DFT results

Task: estimate the r2SCAN meta-GGA result for rhombohedral Ba-Pd-Pt-In compound BaPdPt2In4 (R-3m, rhombohedral).
Answer: field gradient Vzz (Pd) -0.16 ×10²¹ V/m²

Q: What does r2SCAN+rVV10 with HSE06 band edges give for the Bi2Te3/GeI2 vdW heterojunction?
A: The electron barrier from the lower sheet into the upper is -1.521 eV.

Task: estimate the r2SCAN meta-GGA result for rhombohedral Ca2Ir3Ge (calcium iridium germanide) (R-3m, rhombohedral).
Answer: field gradient Vzz (Ir) -22.8 ×10²¹ V/m² and field gradient's asymmetry (Ir) 0.12

Q: What does r2SCAN+U+rVV10 shifted to the HSE06 gap give for Ni(CO3)(O2) (P1)?
A: The refractive index at 589 nm (at 38° from a) is 1.62, the refractive index at 589 nm (at 50° from c) is 1.76 and the refractive index at 589 nm (at 32° from b) is 1.96.

Task: estimate the r2SCAN+rVV10 result for monoclinic AgPtTe4 (silver platinum telluride) (P2/m, monoclinic).
Answer: field gradient Vzz (Pt) 4.67 ×10²¹ V/m² and field gradient's asymmetry (Pt) 0.83

Task: estimate the r2SCAN meta-GGA result for orthorhombic Y-Ru-Au compound Y8Ru3Au2 (Cmmm, orthorhombic).
Answer: field gradient Vzz (Au) -6.19 ×10²¹ V/m², field gradient's asymmetry (Au) 0.50, quadrupole coupling size (Au) 81.9 MHz and highest NQR line (Au) 42.6 MHz

Task: estimate the r2SCAN with HSE06 band edges result for La incorporated on the Ba sublattice (La_Ba) in double perovskite barium indium tantalate (under the most favorable growth conditions for the defect) (remark: further charges may be stable).
Answer: formation energy with Fermi level at valence band top (charge +1) -2.69 eV

Q: What does r2SCAN+rVV10 give for orthorhombic BiPtTe (bismuth platinum telluride) (Pmn2_1, orthorhombic)?
A: The field gradient Vzz (Pt) is -4.76 ×10²¹ V/m² and the field gradient's asymmetry (Pt) is 0.73.

Q: What does r2SCAN meta-GGA give for tetragonal Ru-Ir-Ga compound Ru4IrGa5 (P4/mmm, tetragonal)?
A: The field gradient Vzz (Ir) is -5.14 ×10²¹ V/m², the field gradient's asymmetry (Ir) is 0.00, the quadrupole coupling size (Ir) is 101 MHz and the highest NQR line (Ir) is 50.7 MHz.

Q: What does r2SCAN with spin–orbit coupling give for tetragonal Fe-Rh-Pt compound FeRh2Pt (P4/mmm, tetragonal)?
A: The orbital moments (spins along c, Fe) is 0.065 μB, the orbital moments (spins along c, Rh) is 0.033 μB, the orbital moments (spins along c, Pt) is 0.020 μB, the orbital moments (spins along a, Fe) is 0.061 μB, the orbital moments (spins along a, Rh) is 0.035 μB and the orbital moments (spins along a, Pt) is 0.011 μB.

Q: What does r2SCAN+rVV10 give for monoclinic Zn2Sn2As3P (C2, monoclinic)?
A: The rms displacement at 298 K (As, a) is 0.093 Å, the rms displacement at 298 K (As, b) is 0.093 Å, the rms displacement at 298 K (As, c) is 0.093 Å, the rms displacement at 298 K (P, a) is 0.091 Å, the rms displacement at 298 K (P, b) is 0.092 Å and the rms displacement at 298 K (P, c) is 0.093 Å.

Q: What does r2SCAN+rVV10 give for monoclinic HgCdCl4 (mercury cadmium chloride) (C2/m, monoclinic)?
A: The field gradient Vzz (Hg) is 4.39 ×10²¹ V/m², the field gradient's asymmetry (Hg) is 0.16, the quadrupole coupling size (Hg) is 41.0 MHz and the highest NQR line (Hg) is 20.6 MHz.

Task: estimate the r2SCAN with HSE06 band edges result for Mg incorporated on the In sublattice (Mg_In) in monoclinic InAl3N4 (indium aluminum nitride) (Cm, monoclinic) (in equilibrium with the host's decomposition products).
Answer: formation energy with Fermi level in mid gap 0.23 eV

Q: What does r2SCAN shifted to the HSE06 gap give for tetragonal Ba2Ag2CoO2Se2 (I4/mmm, tetragonal)?
A: The refractive index at long wavelengths is 2.52, the electronic permittivity is 6.37, the refractive index at 589 nm is 2.76, the birefringence at long wavelengths is 0.148, the birefringence at 589 nm is 0.253 and the onset of direct absorption at 1 per μm is 1.95 eV.

Task: estimate the r2SCAN with spin–orbit coupling result for trigonal CaRhIrO6 (calcium rhodium iridium oxide) (P-31c, trigonal).
Answer: magnetic anisotropy constant 9.41 MJ/m³ and magnetic anisotropy energy 3.4 meV per magnetic atom

Task: estimate the r2SCAN with spin–orbit coupling result for rhombohedral La-Fe-Ni compound La2Fe2Ni15 (R-3m, rhombohedral).
Answer: orbital moments (spins along c, La) -0.012 μB, orbital moments (spins along c, Fe) 0.049 μB, orbital moments (spins along a, La) -0.011 μB and orbital moments (spins along a, Fe) 0.054 μB

Task: estimate the r2SCAN+U result for tetragonal CaYMo2O8 (calcium yttrium molybdenum oxide) (I-4, tetragonal) (T = 600 K).
Answer: lattice thermal conductivity within one 100 nm grain (a) 1.9 W/(m K), lattice thermal conductivity within one 100 nm grain (b) 1.9 W/(m K) and lattice thermal conductivity within one 100 nm grain (c) 1.4 W/(m K)

Task: estimate the r2SCAN meta-GGA result for Mg2SnGeP4 (I-4).
Answer: hole polaron mass 0.60 m_e

Task: estimate the r2SCAN meta-GGA result for a neutral Ga vacancy defect (Vac_Ga) in tetragonal InGaN2 (indium gallium nitride) (I-42d, tetragonal) (under gallium-rich conditions).
Answer: unrelaxed formation energy 8.22 eV

Q: What does r2SCAN+rVV10 give for monoclinic Ba-Pd-Au-Bi compound BaPdAuBi2 (P2_1/m, monoclinic)?
A: The field gradient Vzz (Au) is 2.42 ×10²¹ V/m², the field gradient's asymmetry (Au) is 0.81, the quadrupole coupling size (Au) is 32.0 MHz and the highest NQR line (Au) is 17.7 MHz.

Task: estimate the r2SCAN meta-GGA result for cubic silicon (Ia-3, cubic) (T = 300 K).
Answer: median free path (heat carriers) 200 nm and median lifetime (heat carriers) 47 ps

Task: estimate the HSE06 with spin–orbit coupling result for trigonal Ba3SrBi2O9 (barium strontium bismuth oxide) (P-3m1, trigonal).
Answer: undoped Seebeck coefficient (900 K) -671 μV/K

Task: estimate the r2SCAN+rVV10 result for P6_3/mmc CuS(0001) on an I4/mmm Bi2O2Se(101) substrate (remark: this method failed a lab check: work of separation).
Answer: work of separation 0.51 J/m²

Task: estimate the r2SCAN meta-GGA result for TaPt2Cu (Pmmn).
Answer: field gradient's asymmetry (Ta) 0.10, field gradient Vzz (Pt) 5.64 ×10²¹ V/m² and field gradient's asymmetry (Pt) 0.34

Task: estimate the r2SCAN meta-GGA result for monoclinic Ag2HgSiSe2S2 (C2, monoclinic).
Answer: rms displacement at 298 K (Si, a) 0.112 Å, rms displacement at 298 K (Si, b) 0.106 Å, rms displacement at 298 K (Si, c) 0.107 Å, rms displacement at 298 K (Se, a) 0.143 Å, rms displacement at 298 K (Se, b) 0.162 Å and rms displacement at 298 K (Se, c) 0.160 Å

Q: What does r2SCAN with HSE06 band edges give for Mg incorporated on the In sublattice (Mg_In) in orthorhombic Ra2In2O5 (radium indium oxide) (Ima2, orthorhombic) (4b position, fractional coordinates 0.25, 0.56, 0.02, optimal growth conditions for forming the defect)?
A: The formation energy with Fermi level at valence band top (charge 0) is 1.09 eV and the formation energy with Fermi level at valence band top (charge -1) is 1.83 eV.

Q: What does r2SCAN+rVV10 with HSE06 band edges give for Nd incorporated on the vanadium sublattice (Nd_V) in alphaII-vanadyl phosphate (under the most favorable growth conditions for the defect)?
A: The formation energy with Fermi level at valence band top (charge +2) is 3.57 eV, the formation energy with Fermi level at valence band top (charge +1) is 5.07 eV, the formation energy with Fermi level at valence band top (charge -1) is 7.79 eV and the formation energy with Fermi level at valence band top (charge -2) is 9.53 eV.

Task: estimate the r2SCAN with spin–orbit coupling result for CaCrTeO6 (P-31c).
Answer: orbital moments (spins along [1 −0.52 −0.24], Cr) -0.033 μB and orbital moments (spins along [0.30 1 −0.69], Cr) -0.031 μB

Task: estimate the r2SCAN+rVV10 result for monoclinic Cd2Sn2SbAs3 (C2, monoclinic).
Answer: rms displacement at 298 K (Cd, a) 0.141 Å, rms displacement at 298 K (Cd, b) 0.140 Å, rms displacement at 298 K (Cd, c) 0.139 Å, rms displacement at 298 K (Sn, a) 0.107 Å, rms displacement at 298 K (Sn, b) 0.113 Å and rms displacement at 298 K (Sn, c) 0.112 Å

Task: estimate the r2SCAN with spin–orbit coupling result for tetragonal Fe-Rh-Pd-Pt compound FeRhPdPt (I-4m2, tetragonal).
Answer: magnetic anisotropy constant 11.6 MJ/m³, magnetic anisotropy energy 4.1 meV per magnetic atom, magnetic anisotropy field 27 T, magnetic hardness parameter 3.60 and bound on the energy product 224 kJ/m³

Task: estimate the r2SCAN with HSE06 band edges result for a Zn interstitial (Zn_i) in α-zinc metaphosphate (under the most favorable growth conditions for the defect) (remark: further charges may be stable).
Answer: formation energy with Fermi level at valence band top (charge +1) -0.51 eV

Task: estimate the r2SCAN meta-GGA result for the 193Ir Mössbauer effect in tetragonal V-Ni-Ir compound VNiIr2 (P4/mmm, tetragonal).
Answer: quadrupole splitting (Ir) 1.98 mm/s, field gradient Vzz (Ir) 12.8 ×10²¹ V/m² and field gradient's asymmetry (Ir) 0.06